r2SCAN with spin–orbit coupling run on InS3Si in P-31m, trigonal, mobile electrons finished: Seebeck coefficient at 300 K (doping 1e+18 per cm³) = -307 μV/K, Seebeck coefficient at 300 K (doping 1e+19 per cm³) = -131 μV/K, Seebeck coefficient at 300 K (doping 1e+20 per cm³) = -50 μV/K, Seebeck coefficient at 300 K (doping 1e+21 per cm³) = -41 μV/K
HSE06 with spin–orbit coupling run on AsGe2S2 in C2/m, monoclinic, hole transport finished: Seebeck coefficient at 300 K (doping 1e+18 per cm³) = 5 μV/K, Seebeck coefficient at 300 K (doping 1e+19 per cm³) = 5 μV/K, Seebeck coefficient at 300 K (doping 1e+20 per cm³) = 5 μV/K, Seebeck coefficient at 300 K (doping 1e+21 per cm³) = 2 μV/K